First-principles data

When Sc2RuIr (Fm-3m) is calculated with r2SCAN meta-GGA, the states at Fermi level with spin-orbit coupling is 0.49 per eV per atom and the cohesive energy with spin-orbit coupling is 6.01 eV/atom.